| Crystal | Method | Result |
|---|---|---|
| Pnnm osmium diantimonide (010) covered by Pbcn dimolybdenum carbide (111) | r2SCAN+rVV10 | shortest nearest-neighbor distance across the interface 2.61 angstrom; interface dipole potential -0.504 eV |
| P213 iron monosilicide (100) covered by P42/mnm iridium oxide (110) | r2SCAN+rVV10 | shortest nearest-neighbor distance across the interface 1.72 angstrom; interface dipole potential 1.36 eV |
| Pm-3m strontium titanate (100) covered by Fm-3m Co2FeAl(110), fit 3 | r2SCAN+rVV10 | shortest nearest-neighbor distance across the interface 1.91 angstrom; interface dipole potential 0.672 eV |
| P63mc beryllium oxide (10-10) covered by Pnma zirconium monogermanide (001) | r2SCAN+rVV10 | shortest nearest-neighbor distance across the interface 2.47 angstrom; interface dipole potential 0.617 eV |
| Fm-3m magnesium oxide (100) covered by Fm-3m holmium arsenide (100) | r2SCAN+rVV10 | shortest nearest-neighbor distance across the interface 2.53 angstrom; interface dipole potential 1.61 eV |
| Pm-3m ThRh3(110) on P63/mmc SrCuAs(10-12) | r2SCAN+rVV10 | shortest nearest-neighbor distance across the interface 2.40 angstrom; interface dipole potential 1.03 eV |
| I-42d silica(110) covered by P63/mmc YCuO2(10-10) | r2SCAN+rVV10 | shortest nearest-neighbor distance across the interface 1.63 angstrom |
| P-3m1 AgScSe2(10-10) covered by P-3m1 Ag2BaS2(0001) | r2SCAN+rVV10 | shortest nearest-neighbor distance across the interface 2.58 angstrom |